Simulation summary

Formula; Case; Theory; Remark; P.E. w.r.t. the resting slab and a non-interacting projectile [eV]
silicon (100)-(2×1) with each dimer atom bonded to one hydrogen, after 3.4 per nm² of the hydrogen is replaced by fluorine; one impact of a neutral 25 eV Ar atom, impinging normally, impact parameters 1.44 Å (F, 1.5 Å above the top) and 1.75 Å (Si, at the top), slab 0 K, at the peak-force instant for the projectile; RPBE on r2SCAN geometries; "not checked against measurements; one trajectory, not a mean"; 9.02
free monolayer of h-BN; one impact of a neutral 50 eV Ar atom, incident at 75° from the normal, on a line that passes 1.75 Å from N at the top and 1.78 Å from B at the top, slab at 0 K, at the moment of the greatest force on the projectile; RPBE on r2SCAN geometries; "not checked against measurements; one trajectory, not a mean"; 3.25